Simulation summary

r²SCAN run on Sr₂Ir₄InGa₃ (P4̄m2) finished: unscreened free-electron (Drude) plasma energy = 3.73 eV, lowest principal unscreened plasma frequency = 2.50 eV, lowest bulk plasmon energy = 13.02 eV, localised surface plasmon Q factor (−ε1/ε2) for 633 nm light = 0.15, solar absorptance of an opaque sample = 41 %, visible light transmittance of a 10 nm film = 21 %
r2SCAN+rVV10 run on AgBS₂ (C2/c) finished: effective mass mn* for electrons 23° away from the a axis = 0.59 m_0, electron effective mass at 23° from the normal to the ab plane = 0.75 m_0, electron mass parallel to the b-axis = 0.76 m_0